{"formula": "B₅PAs₃Sb", "sg": "#160", "xc": "r2SCAN+D3(BJ)", "mh* (harmonic average over directions) [m_e]": 0.278}